First-principles data

With an optimally tuned hybrid (PBE-based, with a spin-orbit correction), we obtain for TaRbTeO₆ in Imma, no. 74 a calculated difference between the minimum direct gap and the fundamental gap with the optimally tuned hybrid functional of 0.45 eV.